DFT results

LDA predicts that CsHO (space group No. 36) (+1.5% biaxial strain parallel to (001)) has a cell volume per atom of 16.5 Å³/atom. r2SCAN predicts that ScGaO$_{2}$Se (space group No. 99) has an average electronic part of the relative permittivity of 5.623 and a direction-averaged n(0) of 2.371. r2SCAN gives PtRu (space group No. 166) a ρ(300 K) of 12.9 μΩ cm. GFN1-xTB (tight binding) gives wurtzite GaAs (space group No. 186) (sheared by +6.75% between the [0001] and [11$\bar{2}$0] axes) a min. optical phonon freq. at Γ (imag. as negative) of 47.10 cm⁻¹. r2SCAN predicts that Na$_{2}$YAsO$_{4}$ (space group No. 10) has a m$_{e}$* of 0.47 m_0. r2SCAN predicts that InSnSb (space group No. 156) (-1.5% uniaxial deformation along [0001]) (remark: without LO-TO splitting) has a highest optical phonon frequency at Γ of 124 cm⁻¹. PET-OMat-S (machine-learned potential) gives TaNb$_{2}$Mn$_{3}$ (space group No. 123) an incompressibility of 216 GPa. PBEsol predicts that Ta$_{2}$SbAsO$_{10}$ (space group No. 81) has an average electronic part of the relative permittivity of 4.757 and a direction-averaged n(0) of 2.181.